Compound; Symmetry; Case; Theory; DOS within ~0.2 eV of E_F [states/eV per atom]
Co2HfSi2; I4/mmm; -2% biaxial strain in the (110) plane; WC; 0.522